dissociation of adsorbed SiFI2 into adsorbed SiI2 and F on Mo/Si-terminated tetragonal MoSi2(110) by rev-vdW-DF2 → stretched F-Si bond length in the TS geometry (bond breaking) 2.45 Å, magnitude of the imaginary frequency at the transition state in the rigid-slab approximation 164 cm-1, net Bader charge on the adsorbate in the activated complex -0.76 e, ΔE_ZPE‡ for the forward reaction -0.03 eV